Simulation summary

| crystal | space group | case | functional | result |
|---|---|---|---|---|
| monoclinic Al4AsPSb2 | Pm, monoclinic | - | DFT-PBE | heat of formation -0.32 eV per atom |
| orthorhombic MnCoF4 | Cmmm, orthorhombic | uniaxially strained by +1.6% along [100] | DFT-PBEsol | a-axis lattice constant 6.814 angstrom; lattice constant b 6.713 angstrom; c 3.184 angstrom; mass per unit volume 4.329 g/cm³; mean nearest-neighbour (NN) spacing 2.038 angstrom; shortest F–neighbor distance in the first coordination shell 2.022 angstrom |